crystal & space group & method & remark & magnetization M [μ_B/atom] \\
\hline
Be$_{2}$CdHgTe$_{4}$ & I$\bar{4}$, no. 82 & r²SCAN+rVV10 & - & 0.00 \\
ReTa$_{3}$Sb$_{12}$O$_{32}$ & P1, no. 1 & r²SCAN & the magnetic order is undecided & 0.04 \\